Computed values

* a-InGaZnO4 (cooling rate 270 K/ps), In atom (bonded to 6 O; to 5 O without the defect; 2.91 Å from the defect) at interstitial H (charge -1; as a hydroxyl; nearest metals Zn at 2.1 Å, Ga at 2.3 Å, Ga at 2.5 Å, In at 2.9 Å and In at 3.2 Å): LAK on r²SCAN geometries (remark: such values missed their lab check, which had only other elements; a learned potential made the glass; metals trap two of the electrons, and in HSE06 such forms are almost never as stable as charge +1; includes a lasting rearrangement of the glass) quadrupole coupling C_Q of ¹¹⁵In 147 MHz
* a-SiO2 (4.1 OH/nm²), RuO4 adsorbed on a full inhibitor layer of octylphosphonic acid (bound by OctPO3H2 + OH* → PC8H18O3* + H2O; 4.1 per nm²), less one molecule per cell,, lateral cell area: 1.45 nm²: HSE06-D3(BJ)//r²SCAN+rVV10 (remark: not checked against measurements; one patch of a glass that a learned potential made; the reference layer relaxed to a lower form; the slab has a lower form) molecular adsorption energy (negative if bound) -0.58 eV